1. tetragonal AlO<sub>4</sub>P [I-4, #82]: r2SCAN maximum TSM electromechanical coupling k² 4.1 %, largest effective transverse piezoelectric coefficient of a clamped film 0.33 C/m2, energy-harvesting figure of merit FOM_max 3.3 GPa
2. rhombohedral AgIn<sub>2</sub>O<sub>6</sub>Sb [R3, #146]: r2SCAN maximum TSM electromechanical coupling k² 1.2 %, largest effective transverse piezoelectric coefficient of a clamped film 0.48 C/m2, energy-harvesting figure of merit FOM_max 2.4 GPa
3. triclinic FeMg<sub>2</sub>O<sub>6</sub>Te [P1, #1]: r²SCAN+U and HSE06 maximum TSM electromechanical coupling k² 2.1 %, largest effective transverse piezoelectric coefficient of a clamped film 0.50 C/m2, energy-harvesting figure of merit FOM_max 2.8 GPa
4. chalcopyrite Ga<sub>0.5</sub>Al<sub>0.5</sub>N: r2SCAN maximum TSM electromechanical coupling k² 1.4 %, largest effective transverse piezoelectric coefficient of a clamped film 0.44 C/m2, energy-harvesting figure of merit FOM_max 2.5 GPa
5. tetragonal ordered Mg<sub>0.2</sub>Hg<sub>0.4</sub>Cd<sub>0.4</sub>Se [I-4m2, #119]: r²SCAN+rVV10 and r²SCAN maximum TSM electromechanical coupling k² 3.4 %, largest effective transverse piezoelectric coefficient of a clamped film 0.35 C/m2, energy-harvesting figure of merit FOM_max 1.0 GPa
6. CoGa2S4 [I-4]: r²SCAN and PBEsol+U maximum TSM electromechanical coupling k² 0.2 %, largest effective transverse piezoelectric coefficient of a clamped film 0.10 C/m2, energy-harvesting figure of merit FOM_max 0.1 GPa
7. tetragonal O<sub>8</sub>PVY<sub>2</sub> [I-4m2, #119]: r2SCAN maximum TSM electromechanical coupling k² 1.6 %, largest effective transverse piezoelectric coefficient of a clamped film 0.36 C/m2, energy-harvesting figure of merit FOM_max 1.5 GPa
8. half-Heusler PdSnTi [F-43m, #216]: r2SCAN maximum TSM electromechanical coupling k² 0.5 %, largest effective transverse piezoelectric coefficient of a clamped film 0.30 C/m2, energy-harvesting figure of merit FOM_max 0.36 GPa
9. orthorhombic MoNNa<sub>3</sub>O<sub>3</sub> [Pmn2<sub>1</sub>, #31]: r2SCAN maximum TSM electromechanical coupling k² 26.0 %, largest effective transverse piezoelectric coefficient of a clamped film 0.84 C/m2, energy-harvesting figure of merit FOM_max 11.6 GPa
10. CuFeS2 [I-42d]: r²SCAN and HSE06 maximum TSM electromechanical coupling k² 0.0 %, largest effective transverse piezoelectric coefficient of a clamped film 0.09 C/m2, energy-harvesting figure of merit FOM_max 0.1 GPa
11. monoclinic NaZn(CO<sub>3</sub>)(OH) [Pc, #7]: r2SCAN maximum TSM electromechanical coupling k² 10.9 %, largest effective transverse piezoelectric coefficient of a clamped film 0.78 C/m2, energy-harvesting figure of merit FOM_max 6.8 GPa
12. triclinic ordered CaTiGe<sub>0.25</sub>Si<sub>0.75</sub>O<sub>5</sub> [P1, #1]: r2SCAN maximum TSM electromechanical coupling k² 2.3 %, largest effective transverse piezoelectric coefficient of a clamped film 1.07 C/m2, energy-harvesting figure of merit FOM_max 2.5 GPa
13. Ho2Ge2O7 [P41212]: r2SCAN maximum TSM electromechanical coupling k² 0.0 %, largest effective transverse piezoelectric coefficient of a clamped film 0.09 C/m2, energy-harvesting figure of merit FOM_max 0.08 GPa
14. orthorhombic InN<sub>4</sub>PZn<sub>2</sub> [Pmn2<sub>1</sub>, #31]: r2SCAN maximum TSM electromechanical coupling k² 3.9 %, largest effective transverse piezoelectric coefficient of a clamped film 0.89 C/m2, energy-harvesting figure of merit FOM_max 7.8 GPa
15. cubic AlIrMgTi [F-43m, #216]: r2SCAN maximum TSM electromechanical coupling k² 0.2 %, largest effective transverse piezoelectric coefficient of a clamped film 0.26 C/m2, energy-harvesting figure of merit FOM_max 0.21 GPa
16. monoclinic C<sub>12</sub>H<sub>6</sub>N<sub>4</sub>O<sub>2</sub>Zn [Pc, #7]: r²SCAN+rVV10 and r²SCAN maximum TSM electromechanical coupling k² 3.2 %, largest effective transverse piezoelectric coefficient of a clamped film 0.26 C/m2, energy-harvesting figure of merit FOM_max 2.3 GPa